First-principles data

YPd₅Al₂ (#69), Ni at the Al position, 1 out of 8 by r2SCAN meta-GGA -> density of states within about 0.4 eV of the Fermi level 0.388 states/eV per atom